Computed values

Within r2SCAN meta-GGA, Hf3Zr3FeSe2 in P31m ((2,2) superlattice) is found to have a DOS within ~0.4 eV of EF of 0.628 states/eV per atom. Within rVV10, Mn2AlIn in P4/mmm is found to have a DOS within ~0.4 eV of EF of 0.622 states/eV per atom, a DOS spin polarization near EF of -36.98 %, a largest local magnetic moment (spin contribution) of 2.660 Bohr magnetons, a magneto-crystalline anisotropy energy per atom (positive values indicate an easy axis) of 0.246 meV atom⁻¹, a uniaxial magnetocrystalline anisotropy constant Ku (positive for easy axis) of 2.571 MJ/m³ and a μ_orb of the most magnetic element of 0.022 Bohr magnetons. Mg2CoRhGa3 in Cm ((1,1) superlattice) was studied in MS-PBEl, where its DOS within ~0.4 eV of EF equals 0.461 states/eV per atom. AlAg in P-3m1 ((4,4) superlattice) was studied in DFT (PBEsol), where its DOS within ~0.4 eV of EF equals 0.303 states/eV per atom.